DFT results

surface reaction Al(C2H5)3Cl(ads) + RuCl(CO)3(ads) → Al(C2H5)2Cl(ads) + Ru(C2H5)Cl(CO)3(ads) on Al-terminated RuAl(100)
functional: optB88-vdW//rev-vdW-DF2
remark: this method puts whole depositions too far uphill; a pose with a barely broken bond is lower
energy of reaction with all species adsorbed separately: 0.23 eV

SiFI3(a) → SiI3(a) + F(a) on the Si-terminated (10-12) face of TaSi2
functional: RPBE//rev-vdW-DF2
remark: not checked against measurements
energy of reaction with all species adsorbed separately: -0.66 eV

reaction Al(CH3CH(CH2)CH3)3Cl* + Ti(N(CH3)2)2Cl* → Ti(CH3CH(CH2)CH3)(N(CH3)2)2Cl* + Al(CH3CH(CH2)CH3)2Cl* on Al-terminated Al3Ti(110)
functional: rev-vdW-DF2
remark: this method puts whole depositions too far uphill
energy of reaction with all species adsorbed separately: 0.03 eV

CH3N(CH2)NH2* dissociation to CH3N(CH)NH2* + H* at the (0001) surface of ruthenium
functional: optB88-vdW//rev-vdW-DF2
remark: not checked against measurements
energy of reaction with all species adsorbed separately: -0.09 eV

amorphous HfO2 with 6.7 OH/nm², reaction Hf(NMe2)4 → HfC8H24N4(H)* (in which the surface's O-H bond parts, with what it took from the surface in brackets; Hf(NMe2)4 = tetrakis(dimethylamido)hafnium) at a full inhibitor layer of bis(dimethylamino)dimethylsilane (bound by SiMe2(NMe2)2 + H* → SiC4H12N* + C2H7N; 1.7 per nm²), 1.19 nm² cell
functional: rev-vdW-DF2//r2SCAN+rVV10
remark: not checked against measurements; a product has no bond to the surface, and might desorb; one patch of a glass that a learned potential made
reaction energy before product desorption, relative to the separated reactants: -0.11 eV

splitting of CH2CH* into CH2* + CH* on the mixed cobalt/silicon-terminated CoSi(100) surface
functional: r2SCAN+rVV10//rev-vdW-DF2
remark: not checked against measurements; the slab's lower magnetic state isn't used
energy of reaction with all species adsorbed separately: 0.61 eV

bare C54-TiSi2(001), etch step ClF3(g) → ClF (near the surface, with no covalent bond to it) + F (on 1 Si and 1 Ti) + F (on 1 Ti) (ClF3 breaking its Cl-F bond), 1.57 nm² cell
functional: r2SCAN+rVV10
remark: not checked against measurements; the surface is metastable, as it has a lower form
ΔE_rxn (separated reactants → product): -7.84 eV

CH3CHC* dissociation to CH2CHC* + H* at the (321) surface of molybdenum
functional: r2SCAN+rVV10//rev-vdW-DF2
remark: not checked against measurements
energy of reaction with all species adsorbed separately: -0.92 eV

Mo native oxide, modeled as a-MoO3 with 4.1 OH/nm², reaction O-H* + HfCpCl3 → O-HfCl3* + CpH (HfCpCl3 = trichloro(cyclopentadienyl)hafnium), 1.46 nm² cell
functional: rev-vdW-DF2//r2SCAN+rVV10
remark: not checked against measurements; one patch of a glass that a learned potential made
reaction energy before product desorption, relative to the separated reactants: -0.43 eV
overall reaction energy, separated reactants to separated products: -0.10 eV
energy of the separated products relative to the separated reactants, with surface annealing: -0.32 eV
E_des of the gaseous product: 0.33 eV

a-SiC:H (42 at.% H, Si40C44H60), reaction Si-H + H2O → Si-OH + H2 of one molecule with one Si-H bond, mean over 3 typical bonds
functional: rev-vdW-DF2 on r2SCAN+rVV10 geometries
remark: the same calculation in r2SCAN+rVV10 missed its lab check on reaction energies; the glass is a bond-switching model
reaction energy (relative to the gas-phase molecule and pristine glass, by-product in the gas phase, negative if exothermic): -0.68 eV

SiHCl_ads → SiCl_ads + H_ads on silicon-terminated NbSi2(10-12)
functional: rev-vdW-DF2
remark: not checked against measurements
energy of reaction with all species adsorbed separately: -0.41 eV

clean AlN (10-10) facet, reaction Ga (adatom) + Al (top layer) → Ga (top layer) + Al (adatom) (an adatom's exchange into the top layer), 1.23 nm² cell
functional: rev-vdW-DF2//r2SCAN+rVV10
remark: not checked against measurements
reaction energy (negative = exothermic): 1.75 eV
reaction energy to the product, at the best site found: 1.53 eV

methylated amorphous SiO2 (a model of SiOCH), with 2.8 Si-CH3 and 1.4 OH per nm², reaction O-[C3H9Si]* + RuCp2 → O-Ru(C5H5)* + [C3H9Si]C5H5 (RuCp2 = bis(cyclopentadienyl)ruthenium) at a full inhibitor layer of (dimethylamino)trimethylsilane (bound by SiMe3(NMe2) + H* → SiC3H9* + C2H7N; 0.7 per nm²), 1.45 nm² cell
functional: rev-vdW-DF2//r2SCAN+rVV10
remark: not checked against measurements; one patch of a glass that a learned potential made; the slab may have a lower form
reaction energy before product desorption, relative to the separated reactants: 2.48 eV
overall reaction energy, separated reactants to separated products: 3.30 eV

H-passivated Si(100)-2×1 with each dimer atom bonded to one H, reaction HfCp2Me2 → Hf(C5H5)2Me* + Me* (opening one of the surface's Si-Si bonds; HfCp2Me2 = bis(cyclopentadienyl)dimethylhafnium), 1.18 nm² cell
functional: HSE06-D3(BJ)//r2SCAN+rVV10
remark: not checked against measurements
reaction energy before product desorption, relative to the separated reactants: -0.75 eV

amorphous Ta2O5 with 4.7 OH/nm², reaction O-H* + MoF6 → O-MoF5* + HF, 1.27 nm² cell
functional: HSE06-D3(BJ)//r2SCAN+rVV10
remark: not checked against measurements; one patch of a glass that a learned potential made; other bonds change too; the slab has a lower form
reaction energy before product desorption, relative to the separated reactants: -2.06 eV
overall reaction energy, separated reactants to separated products: -1.62 eV
E_des of the gaseous product: 0.44 eV

HfAl2O5 with an amorphous structure, reaction Al-O + NH3 → Al-NH2 + H-O of one molecule with one Al-O bond, at one 1.8 Å bond picked for a low transition state, with the attacked Al bonded to 4 O, and the leaving O to 3 Al at angles of 120° and 131° to the bond
functional: PBE0-D3(BJ) on r2SCAN+rVV10 geometries
remark: the same calculation in r2SCAN+rVV10 missed its lab check on reaction energies; a learned potential made the glass; other bonds change too; the search is unsure in glasses with a metal; includes a lasting rearrangement of the glass
reaction energy relative to the gas-phase molecule and the pristine glass (negative = exothermic): -0.17 eV